{"formula": "monoclinic Hf2ZrO", "sg": "Cc", "xc": "r2SCAN", "surface energy of the most stable facet and termination [J/m2]": 1.87, "work function of the most stable termination of the lowest-energy surface [eV]": 3.79}
{"formula": "hexagonal GdCuAl", "sg": "P-62m", "xc": "r2SCAN", "surface energy of the most stable facet and termination [J/m2]": 1.05, "work function of the most stable termination of the lowest-energy surface [eV]": 2.84}
{"formula": "CuAl2-type iron distannide", "xc": "r2SCAN", "surface energy of the most stable facet and termination [J/m2]": 0.76, "work function of the most stable termination of the lowest-energy surface [eV]": 4.28}
{"formula": "orthorhombic Mn2Ni", "sg": "Pnma", "xc": "r2SCAN", "surface energy of the most stable facet and termination [J/m2]": 1.80, "work function of the most stable termination of the lowest-energy surface [eV]": 4.48}
{"formula": "monoclinic Sc2Zr3N4", "sg": "C2/m", "xc": "r2SCAN+rVV10", "surface energy of the most stable facet and termination [J/m2]": 1.75, "work function of the most stable termination of the lowest-energy surface [eV]": 2.74}
{"formula": "monoclinic Zr5O2", "sg": "C2/c", "xc": "r2SCAN", "surface energy of the most stable facet and termination [J/m2]": 1.85}
{"formula": "hafnium lead carbide MAX phase", "xc": "r2SCAN", "surface energy of the most stable facet and termination [J/m2]": 0.61, "work function of the most stable termination of the lowest-energy surface [eV]": 4.79}
{"formula": "BaRh3Ge2", "sg": "Imma", "xc": "PBEsol", "surface energy of the most stable facet and termination [J/m2]": 0.97, "work function of the most stable termination of the lowest-energy surface [eV]": 2.18}
{"formula": "orthorhombic Fe5Pt3", "sg": "Cmmm", "xc": "PBEsol", "surface energy of the most stable facet and termination [J/m2]": 2.03}
{"formula": "Sc2AsSe", "sg": "I41/amd", "xc": "r2SCAN", "surface energy of the most stable facet and termination [J/m2]": 0.62, "work function of the most stable termination of the lowest-energy surface [eV]": 3.25}
{"formula": "Sc3IrAl3Si2", "sg": "P-62m", "xc": "r2SCAN", "surface energy of the most stable facet and termination [J/m2]": 1.48}
{"formula": "monoclinic Y6C2N", "sg": "C2/m", "xc": "r2SCAN", "surface energy of the most stable facet and termination [J/m2]": 0.87, "work function of the most stable termination of the lowest-energy surface [eV]": 3.77}
{"formula": "L21 Co2ZrAl", "xc": "r2SCAN+rVV10", "surface energy of the most stable facet and termination [J/m2]": 2.48}
{"formula": "hexagonal Ca2Mg2NiAs3", "sg": "P63/mmc", "xc": "r2SCAN", "surface energy of the most stable facet and termination [J/m2]": 0.71, "work function of the most stable termination of the lowest-energy surface [eV]": 3.16}
{"formula": "orthorhombic Sc3Mg4Al", "sg": "Immm", "xc": "r2SCAN", "surface energy of the most stable facet and termination [J/m2]": 0.72, "work function of the most stable termination of the lowest-energy surface [eV]": 3.87}
{"formula": "orthorhombic GdCuGa2", "sg": "Cmcm", "xc": "BEEF-vdW", "surface energy of the most stable facet and termination [J/m2]": 0.93}
{"formula": "hexagonal Ti2ZnN", "sg": "P63/mmc", "xc": "r2SCAN", "surface energy of the most stable facet and termination [J/m2]": 1.53, "work function of the most stable termination of the lowest-energy surface [eV]": 4.48}
{"formula": "trigonal Sc6Sn2O", "sg": "P-3m1", "xc": "r2SCAN", "surface energy of the most stable facet and termination [J/m2]": 1.01, "work function of the most stable termination of the lowest-energy surface [eV]": 3.66}
{"formula": "stannite-type Cu2CdGeTe4", "xc": "r2SCAN+rVV10", "surface energy of the most stable facet and termination [J/m2]": 0.36}
{"formula": "orthorhombic HfCrSi", "sg": "Pnma", "xc": "r2SCAN", "surface energy of the most stable facet and termination [J/m2]": 2.14, "work function of the most stable termination of the lowest-energy surface [eV]": 4.71}
{"formula": "rhombohedral CrTiN2", "sg": "R-3m", "xc": "r2SCAN+rVV10", "surface energy of the most stable facet and termination [J/m2]": 1.81, "work function of the most stable termination of the lowest-energy surface [eV]": 3.28}
{"formula": "HfCu2Al5", "sg": "I4/mmm", "xc": "r2SCAN", "surface energy of the most stable facet and termination [J/m2]": 1.13, "work function of the most stable termination of the lowest-energy surface [eV]": 4.40}
{"formula": "hexagonal HfTa2AlC2", "sg": "P63/mmc", "xc": "r2SCAN", "surface energy of the most stable facet and termination [J/m2]": 2.20, "work function of the most stable termination of the lowest-energy surface [eV]": 4.00}
{"formula": "Sr2Sb", "sg": "I4/mmm", "xc": "r2SCAN+rVV10", "surface energy of the most stable facet and termination [J/m2]": 0.54, "work function of the most stable termination of the lowest-energy surface [eV]": 2.00}